Computed values

- PtS₂, iron on the platinum site in a sheet, 8.33% Fe: HSEsol total spin magnetic moment of the cell 2 Bohr magnetons, max. atomic spin moment ms 2.486 Bohr magnetons
- CsYMnBr₆(112̄0) (P312, No. 149), 3.5 Å film: HSE06 hybrid DFT computed Eg 4.42 eV
- ScRhAu₂(100) (I4̄m2, No. 119), 4.0 Å film: PET-OMat-S (machine-learned potential) surface energy γ 1.29 J/m^2
- ordered NaLiMg₀.₅Zn₀.₅Te₂ (Cm, No. 8): DFT-LDA (remark: doubtful: it includes the strain energy of another functional's geometry) E_mix (ref. NaLiZnTe₂ and NaLiMgTe₂, both P3m1) 2.305 meV atom⁻¹
- Cd4ZnS4Se (R3m), (11-20) surface, 4.1 Å film: r2SCAN meta-GGA electron affinity 3.66 eV
- Zr3O2 (R-3c): r2SCAN+D3(BJ) volume per atom 14.2 Å^3/atom
- CoPO4 (Pnma): PBEsol+DMFT (remark: not the ground state) largest long-lived d-shell local moment in the paramagnetic state 3.733 Bohr magnetons, maximum short-time (τ = 0) d-shell moment 3.763 Bohr magnetons
- ZrIrNiAl(110) (F4̄3m, No. 216), 6.6 Å film: DFT-LDA average DOS within approximately ±0.2 eV of the Fermi level 0.581 states/eV per atom
- Al3B2N5 (R3m), neutral Al vacancy (site 2 of 3), 40-atom cell, from the pure elements: PET-OMat-S (machine-learned potential) formation energy E_f 8.01 eV
- MnPd₆In (P4/mmm, No. 123), thallium on the indium site, 1 in 4: r2SCAN meta-GGA energy of substitution 1.03 eV
- YCd₃ (Immm, No. 71): DFT (PBEsol) average DOS within approximately ±0.4 eV of the Fermi level 0.331 states/eV per atom
- La4N2Se3 (C2/c), S substituting for N, 1 in 8: HSE06 hybrid DFT computed largest energy gap near the Fermi level 2.368 eV, computed energy separation between the highest filled and lowest empty states 0.000 eV
- LaCu₂Zn₄(101) (I4/mmm, No. 139), 4.0 Å film: DFT (PBEsol) work function φ 4.35 eV
- Ba₂Pt₃PdGe₄ (P4̄m2, No. 115), neutral platinum monovacancy (4-fold site), 30-atom cell, from the pure elements: PET-OMat-S (machine-learned potential) formation energy E_f 1.31 eV
- ordered MgPb₂S₂.₅Se₀.₅ (Pmm2, No. 25), neutral lead-on-magnesium antisite (next to 4 S and 2 Se), 24-atom cell: DFT (PBEsol) computed largest energy gap near the Fermi level 0.332 eV, computed energy separation between the highest filled and lowest empty states 0.332 eV
- Mg₂La₃Al₇ (R3̄m, No. 166), indium on the aluminum site (7-fold site), 1 in 28: HSE06 hybrid DFT average DOS within approximately ±0.4 eV of the Fermi level 0.327 states/eV per atom